DFT results

Calculations on Pt2Si3 (P-3m1, trigonal) with PW91 (remark: doubtful: it includes the strain energy of another functional's geometry) yield a ΔEf of -0.33 eV atom⁻¹.

With PET-MAD-S 1.6+D3(BJ) (machine-learned potential), we obtain for GaAl4As5 (Imm2) a ΔEf of -0.57 eV atom⁻¹.

Calculations on InGaAsSb (Pmm2, orthorhombic) with PBE+D3(BJ) yield a ΔEf of -0.13 eV atom⁻¹.

With r2SCAN+D3(BJ), we obtain for In2Al2SbPAs2 (P1) (P1 order with 67% unlike pairs) (remark: doubtful: it includes the strain energy of another functional's geometry) a ΔEf of -0.40 eV atom⁻¹.

Calculations on VC (P-6m2, hexagonal) with DFT-LDA (remark: doubtful) yield a ΔEf of -0.16 eV atom⁻¹. As measured, VC (NaCl type, Fm-3m) has a formation enthalpy of -0.5281 eV/atom.

Calculations on Li2TaNbS6 (R3, rhombohedral) with GGA-PBEsol yield a ΔEf of -0.98 eV atom⁻¹.

Calculations on Zr8Al4CN3 (P-3m1, trigonal) with WC (remark: doubtful: it includes the strain energy of another functional's geometry) yield a ΔEf of -1.19 eV atom⁻¹.

With MACE-MPA-0 (machine-learned potential), we obtain for Sr3MgPtO6 (R-3c, rhombohedral) a ΔEf of -2.39 eV atom⁻¹.

Calculations on CuBiSe2 (R3m, rhombohedral) with GGA-PBEsol yield a ΔEf of -0.08 eV atom⁻¹. As measured, CuBiSe2 (phase not stated) has a formation enthalpy of -105.9 kJ/mol (298 K, EMF).

With r2SCAN+rVV10, we obtain for WMo3O12 (Pm, monoclinic) (remark: doubtful: it includes the strain energy of another functional's geometry) a ΔEf of -2.14 eV atom⁻¹.

Calculations on HfTi2VO8 (Pmmm, orthorhombic) with GGA-PBEsol (remark: doubtful: it includes the strain energy of another functional's geometry) yield a ΔEf of -3.01 eV atom⁻¹.

With GGA-PBE, we obtain for BaYLi2O5 (P4/mmm, tetragonal) a ΔEf of -2.00 eV atom⁻¹.

Calculations on Hf5ZrN6 (P2/m) with r²SCAN yield a ΔEf of -1.99 eV atom⁻¹.

Calculations on HfTa2N3 (P-3m1, trigonal) with SevenNet-0 (machine-learned potential) yield a ΔEf of -1.22 eV atom⁻¹.

With DFT-LDA, we obtain for GaC6 (P6/mmm, hexagonal) (remark: doubtful: it includes the strain energy of another functional's geometry) a ΔEf of 0.40 eV atom⁻¹.

Calculations on ScSn2NbO6 (P4/mmm, tetragonal) with MACE-MPA-0 (machine-learned potential) yield a ΔEf of -2.27 eV atom⁻¹.

With DFT-LDA, we obtain for 1T-WTe2 (P-3m1) (remark: doubtful: it includes the strain energy of another functional's geometry) a ΔEf of 0.19 eV atom⁻¹. In the lab, WTe2 (Pmn21) shows a formation enthalpy of -38 kJ/mol (single crystal, 298.15 K, fluorine combustion calorimetry).

Calculations on InAl5As6 (Pmm2, orthorhombic) with GGA-PBEsol yield a ΔEf of -0.39 eV atom⁻¹.

Calculations on Co3S4 (Fd-3m) with PET-OMat-S (machine-learned potential) yield a ΔEf of -0.45 eV atom⁻¹. Experiment gives it a formation enthalpy of -359 kJ/mol (cubic, 298 K).

With PBE+U, we obtain for EuPdSb (Pnma, orthorhombic) a ΔEf of -0.92 eV atom⁻¹.

Calculations on Ni4GeSi3 (R3) with TPSS (remark: doubtful: it includes the strain energy of another functional's geometry) yield a ΔEf of -0.38 eV atom⁻¹.

With MACE-MPA-0 (machine-learned potential), we obtain for Pb2InAsO6 (P4/mmm, tetragonal) a ΔEf of -1.26 eV atom⁻¹.

Calculations on BaSrZr2O6 (Cmmm, orthorhombic) with DFT-LDA (remark: doubtful: it includes the strain energy of another functional's geometry) yield a ΔEf of -3.64 eV atom⁻¹.

With MACE-MPA-0 (machine-learned potential), we obtain for ReMo3Se8 (Imm2, orthorhombic) (remark: doubtful: it includes the strain energy of another functional's geometry) a ΔEf of -0.52 eV atom⁻¹.